- Ba2Hg (I4/mmm): DFT-PBEsol mass density 6.19 g/cm³, energy above the convex hull of competing phases -12 meV per atom, Fermi-level density of states 1.05 per eV per atom
- hexagonal disilver oxide (P-3m1): r2SCAN+rVV10 spectral width of the hyperbolic region 0.00 eV, CIE 1976 a,b chroma 12, lightness in CIE L*a*b* colour space 63, CIE a* 10, yellowness (b*) 5, smallest principal plasma frequency ħω_p 4.56 eV
- V2BeSi3 (C222_1), (130) facet: DFT-r2SCAN work function φ 4.29 eV
- Na3TaNb2O6 (P6_3/mmc): DFT-r2SCAN mass density 6.77 g/cm³, energy above the convex hull of competing phases 6 meV per atom, atomization energy per atom 5.88 eV/atom
- LaBiTeO6 (P2_12_12_1), temperature: 300: DFT-r2SCAN phonon thermal conductivity κ_ph in the direction where it is highest, from the Boltzmann equation with r2SCAN at 300 K 1.45 W/(m K), lattice contribution to the thermal conductivity at 300 K (directional average, single isotope per element, r2SCAN + BTE) 1.38 W/(m K), 4-phonon to total scattering rate ratio for heat-carrying modes (phonon BTE, r2SCAN, 300 K) 9.0 %, MFP below which phonons contribute 50% of κ_lat at 300 K (r²SCAN, BTE) 26.9 nm, lattice thermal conductivity along the a axis at 300 K from the Boltzmann transport equation with r2SCAN 1.41 W/(m K), b-axis κ_l at T = 300 K obtained by solving the BTE with the r²SCAN functional 1.28 W/(m K)
- LaAuPb (P6_3mc): DFT-r2SCAN bulk modulus K 68 GPa
- RbK3O (Pmma): DFT-PBEsol mass density 1.38 g/cm³, Fermi-level density of states 0.44 per eV per atom
- HfAl4C4 (P-3m1): DFT-r2SCAN shear modulus 134 GPa, Young's modulus of elasticity 324 GPa